Computed values

Q: What does DFT (r2SCAN) give for Sc2Zn (space group I4/mmm)?
A: The phonon-limited in-plane resistivity ρab at room temperature is 79.50 μΩ-cm, the c-axis resistivity due to electron-phonon scattering at room temperature is 53.46 μΩ-cm, the electron-phonon coupling constant λ is 0.407 and the electron MFP at room temperature is 2.900 nm.

Task: estimate the evGW0@r²SCAN result for barium fluorozirconate (space group Fm-3m).
Answer: calculated VBM–CBM gap 11.23 eV

Task: estimate the PET-OMAD-S (machine-learned potential) result for Nb2VC3 (space group P-3m1) (remark: without LO-TO splitting).
Answer: highest-frequency Γ mode without LO–TO splitting 651 1/cm

Q: What does r²SCANh give for Cd2Zn2S3Te (space group P3m1)?
A: The calculated VBM–CBM gap is 0.48 eV.

Q: What does PET-MAD-S 1.6 (machine-learned potential) give for SrCuBiF (space group P4/nmm)?
A: The ΔEf is -1.76 eV atom⁻¹.

Q: What does DFT (r2SCAN) give for Ba2Cu2CoO2S2 (space group I4/mmm)?
A: The lowest ω_opt(Γ) (< 0 if imaginary) is 55.47 1/cm.

Q: What does HSE12 give for CdHg3S4 (space group P-43m)?
A: The calculated Eg^dir is 1.114 eV.

Q: What does DFT (PBEsol) give for LiScTe2 (space group P3m1)?
A: The mh* (harmonic average over directions) is 0.261 m₀, the polycrystalline shear modulus in the Voigt-Reuss-Hill approximation is 6.90 GPa, the VRH Young's modulus is 19.39 GPa, the C11 is 66.14 GPa and the C12 is 21.97 GPa.

Q: What does DFT (PBEsol) give for K2NaAgO2 (space group P-4m2)?
A: The highest Γ-point phonon frequency of the simulation cell is 316.4 1/cm and the ΔE_mix vs. P4/nmm KNaO and P4/nmm KAgO is 3.756 meV per atom.

Q: What does DFT (r2SCAN) give for In5Ga2N7 (space group R3m)?
A: The lowest ω_opt(Γ) (< 0 if imaginary) is 41.79 1/cm, the mean phonon thermal conductivity κph at a temperature of 300 K is 46.71 W/mK, the lattice thermal conductivity perpendicular to the c axis at room temperature is 52.87 W/mK, the phonon thermal conductivity along the c-axis at room temperature is 34.40 W/mK and the average κL at room temperature (isotopically pure) is 47.66 W/mK.

Q: What does SevenNet-l3i5 (machine-learned potential) give for Sn7C (space group Pmm2) (+0.75% uniaxial strain along [001])?
A: The volume per atom is 30.0 Å^3/atom.

Q: What does DFT (PBEsol) give for KNa2H3 (space group Immm)?
A: The volume per atom is 17.0 Å^3/atom.

Task: estimate the PBEsol+DMFT result for VZn3 (space group Fm-3m).
Answer: largest screened d-shell local moment in the paramagnetic phase 2.875 μB and highest instantaneous on-site magnetic moment of the d electrons 3.284 μB

Task: estimate the DFT (LDA) result for AuC2N3 (space group Cmcm) (remark: doubtful: it includes the strain energy of another functional's geometry).
Answer: ΔEf 0.31 eV atom⁻¹

Task: estimate the DFT (r2SCAN) result for Pb2Ge2STe3 (space group R3m).
Answer: ΔEf -0.27 eV atom⁻¹

Task: estimate the hybrid DFT (HSE06) result for Li3BiS4 (space group I-42m).
Answer: C33 41.05 GPa, C44 20.52 GPa, highest Γ-point phonon frequency of the simulation cell 375.7 1/cm, νH 0.300, longitudinal sound velocity vl (polycrystalline) 3.804 km/s and transverse elastic wave velocity in the polycrystal 2.034 km/s